Crystal; Symmetry; Case; Functional; Result
cubic Cu; No. 225; under a constant hydrostatic tension of 2 GPa, in tension along [100], other stresses relaxed, stress and strain counted from the hydrostatic state; r2SCAN meta-GGA; "σ_true (tension, ε = 1%) 0.83 GPa; σ_true (tension, ε = 2.5%) 2.19 GPa; σ_true (tension, ε = 5%) 4.71 GPa; σ_true (tension, ε = 7.5%) 7.37 GPa; σ_true (tension, ε = 10%) 10.0 GPa"
the gas-phase abstraction NbI5 + SiH3 → NbI4 + SiH3I; -; -; ωB97X-D3(BJ); "Hirshfeld charge q(Nb) in the first product 0.40 e; r(Si–I) for the bond formed in the second product 2.42 Å; Mayer bond order of the second product's new silicon–iodine bond 1.14; Hirshfeld atomic charge of Si in the second reaction product 0.28 e"